{"compound": "Ba₄CaHg₂Si₂", "space_group": "I4/mcm", "method": "r2SCAN+rVV10", "magnetic moment per atom [μB per atom]": 0.00}
{"compound": "Cu16Mg7PdSi8Se24S8", "space_group": "Cm", "system": "(111) surface", "method": "r²SCAN", "surface energy σ [J m⁻²]": 0.49}
{"compound": "magnesium tin nitride (MgSnN₂)", "space_group": "P3m1", "method": "r2SCAN+rVV10", "formation energy per atom [eV atom⁻¹]": -0.43}
{"compound": "Na₃IrAu₂Sn₃", "space_group": "P-62m", "method": "r²SCAN", "magnetic moment per atom [μB per atom]": 0.00}
{"compound": "MgCu", "space_group": "Pm-3m", "method": "r²SCAN", "V/N [Å³ per atom]": 15.2}
{"compound": "ScTa₄C₅", "space_group": "I4/m", "method": "r²SCAN", "formation energy per atom [eV atom⁻¹]": -0.79}
{"compound": "LaNi₄", "space_group": "R-3m", "method": "PBEsol", "bulk elastic modulus [GPa]": 128}
{"compound": "Ca₂WTeO₈", "space_group": "P2", "method": "r²SCAN", "magnetic moment per atom [μB per atom]": 0.00}
{"compound": "KVO2(SeO3)", "space_group": "P21", "method": "HSE06", "calculated energy band gap [eV]": 4.21}
{"compound": "Li₅Mo₇N₁₂", "space_group": "Pm", "method": "r²SCAN", "formation energy per atom [eV atom⁻¹]": -0.78}
{"compound": "Tb₂CdTe₄", "space_group": "Fd-3m", "method": "r2SCAN+rVV10", "formation energy per atom [eV atom⁻¹]": -1.33}
{"compound": "Ag15MoI2F12", "space_group": "C2/m", "method": "r²SCAN", "mass density [g/cm^3]": 7.22, "energy relative to the most stable decomposition products [meV/atom]": 301, "atomization energy per atom [eV atom⁻¹]": 2.92}
{"compound": "SrZrN₂ (10-10) surface", "space_group": "P6₃/mmc", "method": "r²SCAN", "ionization potential (IP) [eV]": 2.13}
{"compound": "indium nitride (InN)", "space_group": "P4₂/mnm", "system": "Cu at an interstitial site", "method": "r²SCAN", "lattice volume expansion due to a single copper interstitial [Å^3]": 8.7, "change in the cell's net magnetic moment due to a single copper interstitial [Bohr magnetons]": 0.00}
{"compound": "Mn2GeTe4", "space_group": "Pnma", "system": "neutral Ge vacancy, Ge-rich", "method": "r2SCAN+rVV10", "formation energy [eV]": 1.46}
{"compound": "BeAlPTe", "space_group": "R3m", "method": "r²SCAN", "bulk elastic modulus [GPa]": 73}
{"compound": "beta-boron trioxide", "method": "G₀W₀@r2SCAN", "calculated G0W0+SOC direct band gap [eV]": 12.36, "lowest direct bandgap relative to the fundamental bandgap (one-shot GW with spin-orbit interaction) [eV]": 0.27}
{"compound": "Cs₂Ca₆Au₂SnSb₃", "space_group": "P4mm", "method": "r2SCAN+rVV10", "calculated energy band gap [eV]": 0.00}
{"compound": "CsSc₁₂Zr₈B₄S₁₈", "space_group": "Pmm2", "method": "r2SCAN+rVV10", "weighted surface energy of the Wulff shape [J m⁻²]": 0.60, "proportion of the equilibrium particle surface occupied by the dominant facet type [%]": 69, "equilibrium crystal shape (ECS) flatness": 3.96, "elongation of the Wulff polyhedron": 1.02, "degree of sphericity of the equilibrium crystal habit": 0.65, "formation energy ΔEf for a 5 nm crystallite [eV atom⁻¹]": -1.729}
{"compound": "LuScC", "space_group": "R-3m", "method": "r²SCAN", "mass density [g/cm^3]": 6.72, "energy relative to the most stable decomposition products [meV/atom]": 11, "atomization energy per atom [eV atom⁻¹]": 5.84, "total DOS at the Fermi energy [per eV per atom]": 0.54}
{"compound": "NiCoRh₄O₈", "space_group": "F-43m", "method": "r²SCAN", "remark": "the magnetic order is undecided", "largest atomic magnetic moment [Bohr magnetons]": 2.38, "volume magnetization μ0M [T]": 0.08, "E(lowest non-FM order) − E(FM) [meV per magnetic atom]": -7}
{"compound": "V3Co4Be7Si", "space_group": "Fm-3m", "method": "r²SCAN", "remark": "the magnetic order is undecided", "magnetic moment per atom [μB per atom]": 0.03}
{"compound": "Ti₃WN₄", "space_group": "I-43m", "method": "r²SCAN", "V/N [Å³ per atom]": 9.7}
{"compound": "lithium bismuthate (LiBiO₃)", "space_group": "R3c", "method": "r²SCAN", "rigidity modulus [GPa]": 73, "tensile modulus [GPa]": 178}